{"compound": "Al2NP", "space_group": "R-3m, no. 166", "method": "r²SCAN", "calculated band gap [eV]": 0.0}